Calculated properties

Ba1 Cu3 O4 (P4/mmm, No. 123) by r2SCAN meta-GGA => formation energy per atom -1.29 eV/atom
weissbergite (thallium antimony disulfide) by r2SCAN meta-GGA => formation energy per atom -0.42 eV/atom
MnCrO2(OH)2 (Cc) by PBE+U => formation energy per atom -1.78 eV/atom
MnTcO3 (C2/c) by r²SCAN+U => formation energy per atom -1.79 eV/atom
Cu1 Te1 Tl1 (Pnma, No. 62) by r²SCAN+rVV10 => formation energy per atom -0.17 eV/atom
O4 Rb1 Sc1 Sn1 (Pmn2₁, No. 31) by r²SCAN+rVV10 => formation energy per atom -2.56 eV/atom
Mg2 Ni12 P7 (P-6, No. 174) by r2SCAN meta-GGA => formation energy per atom -0.58 eV/atom
NbVI6 (P-31m) by r²SCAN+rVV10 => formation energy per atom -0.68 eV/atom
Fe3 Mg1 O10 P2 (C2, No. 5) by r²SCAN+U => formation energy per atom -2.27 eV/atom
SrCoF6 (R-3) by r²SCAN+U => formation energy per atom -2.72 eV/atom
Au7 P1 Pd2 (Amm2, No. 38), spin-unpolarized by r2SCAN meta-GGA => formation energy per atom -0.09 eV/atom
vacancy-ordered double perovskite cesium chlorostannate by optB86b-vdW => formation energy per atom -1.76 eV/atom
BaSiB2O6 (P21/c) by r2SCAN meta-GGA => formation energy per atom -2.94 eV/atom
ordered In₀.₅Al₀.₅Sb (I-42d, No. 122) by r²SCAN+rVV10 => formation energy per atom -0.22 eV/atom
Bi1 Br1 Cd1 Se2 (Pnma, No. 62) by DFT (PBE) => formation energy per atom -0.56 eV/atom
Cl4 O4 Pb1 U2 (C2/m, No. 12) by r²SCAN+rVV10 => formation energy per atom -2.63 eV/atom